According to r²SCAN + SOC, CuAl3Se5 (space group P1) has a valence split off energy of 0.11 eV, a valence spin splitting of 11 meV, a valence spin splitting coefficient α of 0.16 eV Å and a conduction spin splitting of 0.00 meV.
According to r²SCAN + SOC, Cs3TeF (space group Pm-3m) has a valence split off energy of 0.69 eV, a valence spin splitting of 0.00 meV, a valence spin splitting coefficient α of 0.00 eV Å, a conduction spin splitting of 0.00 meV and a conduction spin splitting coefficient α of 0.00 eV Å.
At the r²SCAN + SOC level, CsLaO2 (space group R-3m) shows a valence split off energy of 0.24 eV, a valence spin splitting of 0.00 meV, a valence spin splitting coefficient α of 0.00 eV Å, a conduction spin splitting of 0.00 meV and a conduction spin splitting coefficient α of 0.00 eV Å.
At the r²SCAN + SOC level, MgHgSn2P4 (space group I-4) shows a valence split off energy of 0.10 eV, a valence spin splitting of 0.00 meV, a conduction spin splitting of 0.00 meV and a conduction spin splitting coefficient α of 0.13 eV Å.
At the r²SCAN + SOC level, Rb3(SeO4)F (space group P-43m) shows a valence split off energy of 0.003 eV, a valence spin splitting of 0.00 meV and a conduction spin splitting of 0.00 meV.
According to r²SCAN + SOC, magnesium indium telluride (space group I-4) has a valence split off energy of 0.78 eV, a valence spin splitting of 0.00 meV, a valence spin splitting coefficient α of 0.19 eV Å, a conduction spin splitting of 0.00 meV and a conduction spin splitting coefficient α of 0.18 eV Å.
At the r²SCAN + SOC level, BeGeAs2 (space group I-42d) shows a valence split off energy of 0.31 eV, a valence spin splitting of 0.00 meV, a valence spin splitting coefficient α of 0.06 eV Å and a conduction spin splitting of 1 meV.
According to r²SCAN + SOC, MgZnS2 (space group I-42d) has a valence split off energy of 0.066 eV, a valence spin splitting of 0.00 meV and a conduction spin splitting of 0.00 meV.
At the r²SCAN + SOC level, ZnGaAlTe4 (space group I-4) shows a valence split off energy of 0.83 eV, a valence spin splitting of 0.00 meV, a valence spin splitting coefficient α of 0.10 eV Å, a conduction spin splitting of 0.00 meV and a conduction spin splitting coefficient α of 0.13 eV Å.
According to r²SCAN + SOC, HgCd3S4 (space group P-43m) has a valence split off energy of 0.006 eV, a valence spin splitting of 8 meV and a conduction spin splitting of 0.00 meV.
According to r²SCAN + SOC, ZnIn2Se4 (space group P-42m) has a valence split off energy of 0.37 eV, a valence spin splitting of 0.00 meV, a valence spin splitting coefficient α of 0.05 eV Å, a conduction spin splitting of 0.00 meV and a conduction spin splitting coefficient α of 0.05 eV Å.
At the r²SCAN + SOC level, K2LaIO6 (space group Fm-3m) shows a valence split off energy of 0.018 eV, a valence spin splitting of 0.00 meV, a valence spin splitting coefficient α of 0.00 eV Å, a conduction spin splitting of 0.00 meV and a conduction spin splitting coefficient α of 0.00 eV Å.
At the r²SCAN + SOC level, Cu2SiTe3 (space group Cc) shows a valence split off energy of 0.49 eV, a valence spin splitting of 16 meV, a valence spin splitting coefficient α of 0.49 eV Å and a conduction spin splitting of 66 meV.
At the r²SCAN + SOC level, Fr2TlRhF6 (space group Fm-3m) shows a valence split off energy of 0.24 eV, a valence spin splitting of 0.00 meV, a valence spin splitting coefficient α of 0.00 eV Å, a conduction spin splitting of 0.00 meV and a conduction spin splitting coefficient α of 0.00 eV Å.
According to r²SCAN + SOC, cubic antiperovskite Ca3AsN has a valence split off energy of 0.12 eV, a valence spin splitting of 0.00 meV, a valence spin splitting coefficient α of 0.00 eV Å, a conduction spin splitting of 0.00 meV and a conduction spin splitting coefficient α of 0.00 eV Å.
At the r²SCAN + SOC level, half-Heusler LuNiSb (space group F-43m) shows a valence split off energy of 0.056 eV, a valence spin splitting of 0.00 meV, a conduction spin splitting of 0.00 meV and a conduction spin splitting coefficient α of 0.10 eV Å.